{"formula": "CuCd2InS4", "sg": "I-4, No. 82", "xc": "r²SCAN+rVV10", "net magnetization [μB/atom]": 0.0}
{"formula": "Y4InN3", "sg": "P63/mmc", "xc": "DFT (r2SCAN)", "Wulff shape elongation": 1.1, "flatness of the equilibrium crystal shape": 1, "weighted surface energy of the Wulff shape [J/m^2]": 1.45, "E_form (5 nm NP) [eV/atom]": -1.392, "sphericity of the Wulff shape": 0.95, "proportion of the equilibrium crystal habit covered by {0001} faces [%]": 10.4}
{"formula": "weberite-type La3TaO7", "sg": "Cmcm", "case": "(101) surface", "xc": "the study of adsorption in HSE06+D4 (starting from r²SCAN's structures)", "OH adsorption energy (HSE06+D4) [eV]": 0.79}
{"formula": "CaZrO3", "sg": "R3c", "expt.": "CaZrO3 (perovskite type, Pnma): density = 4.621 g/cm³ (X-ray cell volume)", "xc": "hybrid DFT (HSE06)", "calculated min. direct gap [eV]": 6.20, "mass density [g/cm³]": 4.52, "signed distance to the hull of all other phases (positive above) [meV atom⁻¹]": 9}
{"formula": "MoNiP2", "sg": "P6_3/mmc, No. 194", "xc": "DFT (r2SCAN)", "r²SCAN ΔE_ads(H) [eV]": -0.64, "r²SCAN ΔE_ads(S) [eV]": -1.568, "E_ads(H) − E_ads(S) (r2SCAN) [eV]": 0.93}
{"formula": "Nb2PdIn", "sg": "Pmma, No. 51", "xc": "DFT (r2SCAN)", "shear modulus μ [GPa]": 50, "Young's modulus E [GPa]": 134}
{"formula": "Sc24NiZn12N12", "sg": "Amm2, No. 38", "case": "without spin polarization", "xc": "DFT (r2SCAN)", "formation enthalpy [eV/atom]": -1.2}
{"formula": "Pb2Pa2O7", "sg": "Cc, No. 9", "xc": "DFT (r2SCAN)", "bulk modulus B [GPa]": 74}
{"formula": "Pr5NiSb2", "sg": "Pbam, No. 55", "xc": "r²SCAN+rVV10", "bulk modulus B [GPa]": 58}
{"formula": "CaFe2I8", "sg": "C2/m, No. 12", "case": "(010) slab", "xc": "DFT (r2SCAN)", "specific surface energy [J/m^2]": 0.0}
{"formula": "AcPt2In", "sg": "P63/mmc", "xc": "DFT (r2SCAN)", "reflectivity at 58.4 nm (TDDFT) [%]": 9.4, "reflectivity at 30.4 nm (TDDFT) [%]": 0.93, "absorption length at 58.4 nm (TDDFT) [nm]": 7.3, "absorption length at 30.4 nm (TDDFT) [nm]": 15.4}
{"formula": "Hf2GaN", "sg": "P63/mmc", "xc": "hybrid DFT (HSE06)", "volume [Å³/atom]": 15}
{"formula": "scandium digermanide", "sg": "Cmcm, No. 63", "case": "(021) slab", "xc": "DFT (r2SCAN)", "specific surface energy [J/m^2]": 1.1}
{"formula": "barium bromosilicate", "sg": "C2/c, No. 15", "xc": "r²SCAN+rVV10", "shear modulus μ [GPa]": 18, "Young's modulus E [GPa]": 47}
{"formula": "CaCrO3", "sg": "Pnma, No. 62", "xc": "r²SCAN+U+rVV10", "volume [Å³/atom]": 10}
{"formula": "V3Cr4", "sg": "R3m, No. 160", "xc": "DFT-PBEsol", "net magnetization [μB/atom]": 0.0}
{"formula": "Y2ZnSe4", "sg": "Fd-3m, No. 227", "xc": "DFT (r2SCAN)", "bulk modulus B [GPa]": 61}
{"formula": "Sc2Co5GaB2", "sg": "P4/mbm", "case": "(201) surface", "xc": "DFT (r2SCAN)", "E_vac − EF [eV]": 4.1}
{"formula": "NiAl31Bi16P16", "sg": "C2, No. 5", "xc": "r²SCAN+rVV10", "formation enthalpy [eV/atom]": -0.3}
{"formula": "Ba2Bi2O5", "sg": "P2_1/c, No. 14", "xc": "r²SCAN+rVV10", "net magnetization [μB/atom]": 0.0}
{"formula": "BaCu2Te2", "sg": "Pnma, No. 62", "xc": "HSE06+D3", "volume [Å³/atom]": 24}
{"formula": "CsHg4Ga5Se12", "sg": "P1, No. 1", "xc": "hybrid DFT (HSE06)", "calculated min. direct gap [eV]": 1.76, "calculated energy gap including spin-orbit interaction [eV]": 1.68}
{"formula": "Hf2Fe3Si", "sg": "P6_3/mmc, No. 194", "case": "(10-10) slab", "xc": "DFT (r2SCAN)", "E_vac − EF [eV]": 4.0}
{"formula": "AgZnGaSe3", "sg": "Cm", "xc": "hybrid DFT (HSE06)", "net magnetization [μB/atom]": 0.0}